Computed values

Task: estimate the PBEsol result for KY(SO4)2 [C2, monoclinic].
Answer: volume per atom 14 Å³/atom

Task: estimate the r2SCAN result for Na3SnIrO5 [C2/m, monoclinic].
Answer: density ρ 6.57 g/cm³, E_hull (compound itself excluded from the hull) 35 meV per atom and E_coh 4.39 eV/atom

In the lab, AgBr (Fm-3m) shows an electronic permittivity of 4.62 (NaCl type).
Task: estimate the r2SCAN result for rock-salt AgBr [Fm-3m].
Answer: ε∞ (r2SCAN) 5.37

Q: What does r2SCAN give for YPdAs [P63/mmc, hexagonal]?
A: The magnetization M is 0.0 μ_B/atom.

Task: estimate the r2SCANh result for La2MgSnO6 [R-3, rhombohedral].
Answer: volume per atom 13 Å³/atom

Task: estimate the r2SCAN+rVV10 result for K2Ag2SiS4 [Fddd, orthorhombic].
Answer: volume per atom 24 Å³/atom

Q: What does r2SCAN give for Nb4Co4Si7 [I4/mmm, tetragonal]?
A: The calculated E_gap is 0.0 eV.

Q: What does HSE06 give for Li5CuS3 [Amm2, orthorhombic]?
A: The formation energy is -1.2 eV/atom.

Q: What does r2SCAN give for Hf2Pt3 [I4/mmm, tetragonal]?
A: The volume per atom is 18 Å³/atom.

Task: estimate the PBE result for Ir2NbGa [P63/mmc, hexagonal].
Answer: calculated E_gap 0.0 eV

Q: What does r2SCAN give for RbCuMoS4 [I-4, tetragonal]?
A: The formation energy is -0.9 eV/atom.

Task: estimate the r2SCAN+U result for CoMn3O4 [Pm, monoclinic].
Answer: density ρ 4.61 g/cm³ and E_hull (compound itself excluded from the hull) 26 meV per atom

Task: estimate the r2SCAN result for Li2NdTe2 [P-3m1, trigonal].
Answer: formation energy -1.4 eV/atom

Measurements on TlCl (Pm-3m) find a cohesive energy of 121.7 kcal/mol. Measurements on TlCl (cubic, Pm-3m) find a density of 7 g/cm³ (293 K).
Q: What does r2SCAN+rVV10 give for TlCl [P213, cubic]?
A: The density ρ is 6.67 g/cm³, the E_hull (compound itself excluded from the hull) is 35 meV per atom and the E_coh is 3.01 eV/atom.

Q: What does PBE give for Ga2Si2Te5 [F-43m]?
A: The density ρ is 2.79 g/cm³, the E_hull (compound itself excluded from the hull) is 46 meV per atom and the E_coh is 3.09 eV/atom.

Q: What does r2SCAN give for Ca4PtAuN2 [Amm2, orthorhombic]?
A: The density ρ is 6.26 g/cm³, the E_hull (compound itself excluded from the hull) is 109 meV per atom, the E_coh is 4.22 eV/atom and the total density of states (TDOS) at EF is 0.30 per eV per atom.

Task: estimate the r2SCAN+rVV10 result for ThTiI6 [R-3] (remark: the magnetic order is undecided).
Answer: magnetization M 0.2 μ_B/atom

Q: What does r2SCAN give for La2TiVO6 [R-3, rhombohedral]?
A: The E_hull (compound itself excluded from the hull) is 7 meV per atom.

Task: estimate the r2SCAN result for Ba3Tm2O6 [R-3m].
Answer: formation energy -3.0 eV/atom

Q: What does a fit to the RPA's screening (on r2SCAN's bands) give for CsK2Au3Sb2 [R-3m, rhombohedral]?
A: The screening parameter is 1.15 Å⁻¹.

Task: estimate the HSE06 result for Cs2GeI4 [Fmm2].
Answer: calculated Eg (direct) 1.46 eV

Q: What does PBE give for NaMnF4 [R-3, rhombohedral]?
A: The magnetization M is 0.7 μ_B/atom.

Experimentally, TlBr (Pm-3m) has a smallest direct gap of 3.02 eV.
Task: estimate the PBE result for NaCl-type TlBr.
Answer: calculated Eg (direct) 2.30 eV

Q: What does r2SCAN give for half-Heusler MnIrSb?
A: The density ρ is 10.72 g/cm³, the E_hull (compound itself excluded from the hull) is 28 meV per atom, the E_coh is 4.69 eV/atom and the total density of states (TDOS) at EF is 0.52 per eV per atom.

Q: What does r2SCAN give for MnInSb2 [I-42d, tetragonal]?
A: The formation energy is -0.1 eV/atom.

Task: estimate the r2SCAN+rVV10 result for KLi2WO3F3 [R3, rhombohedral].
Answer: calculated Eg (direct) 5.30 eV

Task: estimate the r2SCAN+U+rVV10 result for NaCrPO4 [P21/m].
Answer: formation energy -2.4 eV/atom

Task: estimate the r2SCAN result for LaPt2Sn2 [P21/m].
Answer: volume per atom 23 Å³/atom

Task: estimate the HSE06 result for half-Heusler LiMgSb [F-43m].
Answer: calculated Eg (direct) 2.23 eV, density ρ 3.53 g/cm³ and E_hull (compound itself excluded from the hull) 203 meV per atom

Q: What does r2SCAN give for monoclinic CoGe?
A: The volume per atom is 13 Å³/atom.

As measured, YMg (Pm-3m) has a bulk modulus of 42 GPa (Voigt average from measured stiffnesses).
Task: estimate the r2SCAN result for B2 YMg.
Answer: incompressibility 44 GPa

Task: estimate the r2SCAN+U result for VIBr [Imma, orthorhombic].
Answer: volume per atom 30 Å³/atom